Simulation summary

crystal	system	functional	remark	result
SiO2 with an underlying Si3N4 layer	N atom (bonded to 3 Si at 1.70 to 1.71 Å; 3.3 Å from the defect's centre; 5.6 Å into the amorphous Si3N4 from the interface) at a Si dangling bond (backed by three N) (charge -1; 6.9 Å into the amorphous Si3N4 from the interface) in a stack	r²SCAN ΔSCF on HSE06 geometries	atoms' shifts narrowly missed their lab check; one small model of the interface	N 1s chemical shift from the average binding energy in the bulk-like region of the amorphous Si3N4 in the absence of the defect -0.76 eV
gas-phase reaction Al(C2H5)3 → Al(C2H5)2 + C2H5	-	a collision-limit estimate on PBE0-D3(BJ) with Lindemann falloff	not checked against measurements	common logarithm of an upper bound to k in s⁻¹ at 300 °C, N2 bath gas at 100 Pa -7.7
reaction between adsorbed Al(CH3CH(CH2)CH3)3Br and adsorbed ScBr2 that produces adsorbed Al(CH3CH(CH2)CH3)2Br and adsorbed Sc(CH3CH(CH2)CH3)Br2 on Al3Sc(111) terminated by aluminum and scandium	-	harmonic transition-state theory on r²SCAN+rVV10//rev-vdW-DF2	the same calculation in rev-vdW-DF2 missed its lab check on barriers; the saddle is only one stage's, and another may be higher; DFT didn't follow the whole path	base-10 logarithm of the per-site forward rate constant in s⁻¹ at 200 °C and unit coverages 6.3; base-10 logarithm of the per-site forward rate constant in s⁻¹ at 300 °C and unit coverages 7.6; base-10 logarithm of the per-site forward rate constant in s⁻¹ at 400 °C and unit coverages 8.5; log10 of the site-normalized backward rate constant in s⁻¹ at unit coverages, 300 °C 0.0
clean (111) surface of rhodium	surface Rh atom (bonded to 9 Rh, and to O of the adsorbate; 0.1 Å above the adsorbate-free surface's top heavy atom) beside intact adsorbed H2O, areal coverage of 1.01 per square nanometer	r²SCAN on r²SCAN+rVV10 geometries	-	Rh Bader charge (ground state) 0.10 e; Bader charge of Rh with the core hole (hole charge included) -0.03 e
CH2CF2/Ir(111)	-	detailed balance with unit sticking on optB88-vdW//rev-vdW-DF2	the same calculation in rev-vdW-DF2 missed its lab check on binding energies	log10 of the desorption rate constant in s⁻¹ at 200 °C 2.5; log10 of the desorption rate constant in s⁻¹ at 300 °C 5.0; log10 of the desorption rate constant in s⁻¹ at 400 °C 6.8
the third transition state in the aqueous cleavage of the Si-N bond of Si(NH2)3-NHSiH3 (a cluster model of silicon nitride) by NH2O⁻	3 further explicit waters, etchant at 1 mol/L, associative path; at this point: Si-N breaks	B3LYP-D4/C-PCM	-	d(Si–N) for the bond to the leaving group 2.520 Å; abs(ν_imag) 110 cm-1
12.5 cat.% Y + 6.25 cat.% Si co-doped tetragonal HfO2 (P42/nmc) with compensating O vacancies on 3.12% of O sites	zero stress, one Hf26Y4Si2O62 special quasirandom structure (SQS)	DFT-LDA	not checked against measurements	minimum pseudocubic lattice parameter 5.038 Å; bpc (apc ≤ bpc ≤ cpc) 5.066 Å; pseudocubic long-axis length 5.069 Å
intralayer interstitial C in free-standing monolayer SnS2 (1T phase)	-	r²SCAN+rVV10 with spin–orbit coupling	such values missed their lab check	(+2/+1) defect level above the top of the valence band 0.80 eV; (+2/+1) defect level below the bottom of the conduction band 1.15 eV; defect level ε(+2/+1) with respect to the vacuum level -6.31 eV